Computed values

Co₂Ni₄AlGe₅ (I4/mmm) | PET-OMat-S (machine-learned potential) | frequency of the lowest Γ-point optical mode (negative values denote imaginary frequencies): 45.37 1/cm